Calculated properties

- SiBrCH$_3$* → CH$_3$* + SiBr* on Si-terminated TaSi$_2$(10$\bar{1}$2): rev-vdW-DF2 (remark: not checked against measurements) reaction energy (each species adsorbed separately) -0.37 eV
- hydroxylated monoclinic HfO2(-111), with 2.3 terminal OH and 2.3 bridging OH per nm², reaction O-MoCl4* + H2O → O-MoCl3(OH)* + HCl (co-reactant's ligand exchange; following O-H* + MoCl5 → O-MoCl4* + HCl; the grafted Mo is bonded to two O of the surface), 1.31 nm² cell: r²SCAN+rVV10 (remark: not checked against measurements) adsorption energy before reaction (negative if bound) -1.43 eV, reaction energy (from the separated reactants to the separated products) 0.41 eV, reaction energy (from the separated reactants to the separated products, at the best site found) -0.14 eV, reaction energy (from the separated reactants to the adsorbed products, before desorption) 0.11 eV, desorption energy of the gaseous product 0.31 eV